Compound	Symmetry	System	Theory	Remark	Result
C	Fd-3m, No. 227	Mg substitutional (MgC), net spin 2 μB at charge 0 and 1 μB at charge -1	HSE06 hybrid DFT	such values missed their lab check	lattice relaxation energy in charge state 0, starting from the relaxed structure of charge state -1 0.13 eV; Huang–Rhys factor in charge state 0, starting from the geometry of charge state -1 1.5; ħω_eff, charge state q = 0, along the 0/-1 configuration coordinate 88 meV; lattice relaxation energy in charge state -1, starting from the relaxed structure of charge state 0 0.12 eV; Huang–Rhys factor in charge state -1, starting from the geometry of charge state 0 1.3; ħω_eff, charge state q = -1, along the 0/-1 configuration coordinate 92 meV
monoclinic HfO2	P21/c, No. 14	Ta-Sn pair (TaHf–SnHf), net spin 1 μB at charge -2 and 2 μB at charge -3	DD-r2SCAN	the pair isn't bound at some charges; such values missed their lab check	lattice relaxation energy in charge state -2, starting from the relaxed structure of charge state -3 0.89 eV; Huang–Rhys factor in charge state -2, starting from the geometry of charge state -3 17; ħω_eff, charge state q = -2, along the -2/-3 configuration coordinate 43 meV; lattice relaxation energy in charge state -3, starting from the relaxed structure of charge state -2 0.82 eV; Huang–Rhys factor in charge state -3, starting from the geometry of charge state -2 16; ħω_eff, charge state q = -3, along the -2/-3 configuration coordinate 41 meV
Si	-	Na-Au pair (Na(i)–Au(Si)), net spin 1 μB at charge +1 and 0 μB at charge 0	HSE06 hybrid DFT	the spin is unsure; such values missed their lab check	lattice relaxation energy in charge state +1, starting from the relaxed structure of charge state 0 0.12 eV; Huang–Rhys factor in charge state +1, starting from the geometry of charge state 0 6.3; ħω_eff, charge state q = +1, along the +1/0 configuration coordinate 20 meV; lattice relaxation energy in charge state 0, starting from the relaxed structure of charge state +1 0.12 eV; Huang–Rhys factor in charge state 0, starting from the geometry of charge state +1 6.3; ħω_eff, charge state q = 0, along the +1/0 configuration coordinate 20 meV
hexagonal La2O3	-	N-for-O substitution (NO), net spin 0 μB at charge +1 and 1 μB at charge 0, in a metastable form at charge +1	HISS	one charge is never the lowest (negative U); a lower electronic state was found; such values missed their lab check	lattice relaxation energy in charge state +1, starting from the relaxed structure of charge state 0 0.82 eV; Huang–Rhys factor in charge state +1, starting from the geometry of charge state 0 27; ħω_eff, charge state q = +1, along the +1/0 configuration coordinate 23 meV; lattice relaxation energy in charge state 0, starting from the relaxed structure of charge state +1 0.91 eV; Huang–Rhys factor in charge state 0, starting from the geometry of charge state +1 30; ħω_eff, charge state q = 0, along the +1/0 configuration coordinate 24 meV
alpha-Al2O3	R-3c, No. 167	interstitial Fe atom (Fe(i)), net spin 0 μB at charge +2 and 1 μB at charge +1, in a metastable form at charge +1	HSE06 hybrid DFT	the spin is unsure; a lower electronic state was found; such values missed their lab check	lattice relaxation energy in charge state +2, starting from the relaxed structure of charge state +1 1.61 eV; Huang–Rhys factor in charge state +2, starting from the geometry of charge state +1 19; ħω_eff, charge state q = +2, along the +2/+1 configuration coordinate 78 meV; lattice relaxation energy in charge state +1, starting from the relaxed structure of charge state +2 1.65 eV; Huang–Rhys factor in charge state +1, starting from the geometry of charge state +2 20; ħω_eff, charge state q = +1, along the +2/+1 configuration coordinate 76 meV
α-quartz GeO2	P3121, No. 152	N-for-O substitution (NO), net spin 1 μB at charge +2 and 2 μB at charge +1, in a metastable form at charge +1	DD-r2SCAN	it has rearranged away from the named sites; the same atoms are lower as another defect; such values missed their lab check	lattice relaxation energy in charge state +2, starting from the relaxed structure of charge state +1 2.03 eV; Huang–Rhys factor in charge state +2, starting from the geometry of charge state +1 86; ħω_eff, charge state q = +2, along the +2/+1 configuration coordinate 21 meV; lattice relaxation energy in charge state +1, starting from the relaxed structure of charge state +2 2.34 eV; Huang–Rhys factor in charge state +1, starting from the geometry of charge state +2 140; ħω_eff, charge state q = +1, along the +2/+1 configuration coordinate 15 meV
AlN	-	Pt-for-Al substitution (PtAl), net spin 2 μB at charge -1 and 1 μB at charge -2	DD-r2SCAN	such values missed their lab check	lattice relaxation energy in charge state -1, starting from the relaxed structure of charge state -2 0.91 eV; Huang–Rhys factor in charge state -1, starting from the geometry of charge state -2 45; ħω_eff, charge state q = -1, along the -1/-2 configuration coordinate 17 meV; lattice relaxation energy in charge state -2, starting from the relaxed structure of charge state -1 0.79 eV; Huang–Rhys factor in charge state -2, starting from the geometry of charge state -1 37; ħω_eff, charge state q = -2, along the -1/-2 configuration coordinate 17 meV
beta-Si3N4	P63/m, No. 176	H-Si pair (H(i)–Si(N)), on the N site with 3 Si neighbours at a mean 1.74 Å, net spin 1 μB at charge -1 and 0 μB at charge -2, in a metastable form at charge -1	HSE06 hybrid DFT	one charge is never the lowest (negative U); the pair isn't bound at some charges; such values missed their lab check	lattice relaxation energy in charge state -1, starting from the relaxed structure of charge state -2 1.07 eV; Huang–Rhys factor in charge state -1, starting from the geometry of charge state -2 25; ħω_eff, charge state q = -1, along the -1/-2 configuration coordinate 37 meV; lattice relaxation energy in charge state -2, starting from the relaxed structure of charge state -1 1.40 eV; Huang–Rhys factor in charge state -2, starting from the geometry of charge state -1 28; ħω_eff, charge state q = -2, along the -1/-2 configuration coordinate 45 meV
rutile TiO2	P42/mnm, No. 136	Pd-for-Ti substitution (PdTi), net spin 2 μB at charge +2 and 1 μB at charge +1	HSE06 hybrid DFT	the same atoms are lower as another defect; depends on the cell's size; from an extrapolated curve; such values missed their lab check	lattice relaxation energy in charge state +2, starting from the relaxed structure of charge state +1 0.98 eV; Huang–Rhys factor in charge state +2, starting from the geometry of charge state +1 36
4H-SiC	-	Cl-As pair (ClC–AsSi), on the hexagonal site of Si and the quasi-cubic site of C, net spin 0 μB at charge +2 and 1 μB at charge +1, in a metastable form at charge +1	DD-r2SCAN	such values missed their lab check	lattice relaxation energy in charge state +2, starting from the relaxed structure of charge state +1 0.77 eV; Huang–Rhys factor in charge state +2, starting from the geometry of charge state +1 15; ħω_eff, charge state q = +2, along the +2/+1 configuration coordinate 49 meV; lattice relaxation energy in charge state +1, starting from the relaxed structure of charge state +2 0.48 eV; Huang–Rhys factor in charge state +1, starting from the geometry of charge state +2 9.7; ħω_eff, charge state q = +1, along the +2/+1 configuration coordinate 44 meV
α-quartz SiO2	P3221	F on O's site next to Hf on Si's site, net spin 0 μB at charge +1 and 1 μB at charge 0, in a metastable form at charge +1	DD-r2SCAN	it has rearranged away from the named sites; one charge is never the lowest (negative U); such values missed their lab check	lattice relaxation energy in charge state +1, starting from the relaxed structure of charge state 0 4.18 eV; lattice relaxation energy in charge state 0, starting from the relaxed structure of charge state +1 2.33 eV
MgO	-	Fe-for-Mg substitution (FeMg), net spin 5 μB at charge +1 and 4 μB at charge 0	DD-r2SCAN	such values missed their lab check	lattice relaxation energy in charge state +1, starting from the relaxed structure of charge state 0 1.32 eV; Huang–Rhys factor in charge state +1, starting from the geometry of charge state 0 16; ħω_eff, charge state q = +1, along the +1/0 configuration coordinate 77 meV; lattice relaxation energy in charge state 0, starting from the relaxed structure of charge state +1 1.34 eV; Huang–Rhys factor in charge state 0, starting from the geometry of charge state +1 17; ħω_eff, charge state q = 0, along the +1/0 configuration coordinate 76 meV
ordered Hf0.5Zr0.5O2	Pc, No. 7	vacancy-Sc pair (VO–ScHf), on the O site with 2 Hf + 1 Zr neighbours at a mean 2.11 Å, net spin 0 μB at charge +1 and 1 μB at charge 0	DD-r2SCAN	such values missed their lab check	lattice relaxation energy in charge state +1, starting from the relaxed structure of charge state 0 1.16 eV; Huang–Rhys factor in charge state +1, starting from the geometry of charge state 0 32; ħω_eff, charge state q = +1, along the +1/0 configuration coordinate 30 meV; lattice relaxation energy in charge state 0, starting from the relaxed structure of charge state +1 1.12 eV; Huang–Rhys factor in charge state 0, starting from the geometry of charge state +1 31; ħω_eff, charge state q = 0, along the +1/0 configuration coordinate 30 meV
β-Ga2O3	-	S-for-O substitution (SO), on the O site with 3 Ga neighbours at a mean 1.91 Å, net spin 0 μB at charge +2 and 1 μB at charge +1	HSE06 hybrid DFT	a lower electronic state was found; one charge is never the lowest (negative U); such values missed their lab check	lattice relaxation energy in charge state +2, starting from the relaxed structure of charge state +1 2.71 eV
wurtzite GaN	P63mc	Mn on Ga's site next to a vacancy of N, net spin 3 μB at charge +2 and 4 μB at charge +1	HISS	a lower electronic state was found; such values missed their lab check	lattice relaxation energy in charge state +2, starting from the relaxed structure of charge state +1 0.70 eV; Huang–Rhys factor in charge state +2, starting from the geometry of charge state +1 16; ħω_eff, charge state q = +2, along the +2/+1 configuration coordinate 38 meV; lattice relaxation energy in charge state +1, starting from the relaxed structure of charge state +2 0.83 eV; Huang–Rhys factor in charge state +1, starting from the geometry of charge state +2 19; ħω_eff, charge state q = +1, along the +2/+1 configuration coordinate 39 meV
cubic Y2O3	Ia-3, No. 206	Sb-for-Y substitution (SbY), on the Y site with 6 O neighbours at a mean 2.28 Å, net spin 0 μB at charge 0 and 1 μB at charge -1, in a metastable form at charge 0	HSE06 hybrid DFT	one charge is never the lowest (negative U); such values missed their lab check	lattice relaxation energy in charge state 0, starting from the relaxed structure of charge state -1 1.87 eV
GaAs	-	H-Se pair (H(i)–Se(As)), net spin 0 μB at charge +2 and 1 μB at charge +1, in a metastable form at charge +1	HSE06 hybrid DFT	one charge is never the lowest (negative U); the pair isn't bound at some charges; such values missed their lab check	lattice relaxation energy in charge state +2, starting from the relaxed structure of charge state +1 0.38 eV; Huang–Rhys factor in charge state +2, starting from the geometry of charge state +1 20; ħω_eff, charge state q = +2, along the +2/+1 configuration coordinate 19 meV; lattice relaxation energy in charge state +1, starting from the relaxed structure of charge state +2 0.30 eV; Huang–Rhys factor in charge state +1, starting from the geometry of charge state +2 18; ħω_eff, charge state q = +1, along the +2/+1 configuration coordinate 16 meV
m-ZrO2	-	N-for-O substitution (NO), on the O site with 3 Zr neighbours at a mean 2.09 Å, net spin 0 μB at charge +3 and 1 μB at charge +2, in a metastable form at charge +2	r2SCAN meta-GGA	one charge is never the lowest (negative U); the spin is unsure; a lower electronic state was found; such values missed their lab check	lattice relaxation energy in charge state +3, starting from the relaxed structure of charge state +2 1.42 eV
GaP	-	Ga-on-P antisite (GaP), net spin 1 μB at charge -1 and 0 μB at charge -2	HISS	such values missed their lab check	lattice relaxation energy in charge state -1, starting from the relaxed structure of charge state -2 0.30 eV; Huang–Rhys factor in charge state -1, starting from the geometry of charge state -2 13; ħω_eff, charge state q = -1, along the -1/-2 configuration coordinate 22 meV; lattice relaxation energy in charge state -2, starting from the relaxed structure of charge state -1 0.35 eV; Huang–Rhys factor in charge state -2, starting from the geometry of charge state -1 13; ħω_eff, charge state q = -2, along the -1/-2 configuration coordinate 26 meV
tetragonal SrTiO3	I4/mcm	vanadium (V, which isn't a vacancy) on Ti's site, net spin 0 μB at charge +1 and 1 μB at charge 0	HISS	depends on the cell's size; may include a distortion of the host itself; such values missed their lab check	lattice relaxation energy in charge state +1, starting from the relaxed structure of charge state 0 1.27 eV; Huang–Rhys factor in charge state +1, starting from the geometry of charge state 0 24; ħω_eff, charge state q = +1, along the +1/0 configuration coordinate 46 meV; lattice relaxation energy in charge state 0, starting from the relaxed structure of charge state +1 1.33 eV; Huang–Rhys factor in charge state 0, starting from the geometry of charge state +1 30; ħω_eff, charge state q = 0, along the +1/0 configuration coordinate 39 meV